Calculated properties

Q: What does r2SCAN give for N on Ge's site next to N on Ge's site in diamond-cubic Ge in Fd-3m (at the measured lattice, charge 0) (remark: such values missed their lab check; one k-point can split like atoms by about 0.3 eV)?
A: The initial-state Ge 2p core-level shift (CLS) in binding energy vs. pristine bulk, mean over 6 atoms 2.9 Å from the defect centre is 0.44 eV, the initial-state Ge 2p core-level shift (CLS) in binding energy vs. pristine bulk, mean over 2 atoms 4.0 Å from the defect centre is 0.08 eV and the initial-state Ge 2p core-level shift (CLS) in binding energy vs. pristine bulk, mean over 6 atoms 5.1 Å from the defect centre is -0.13 eV.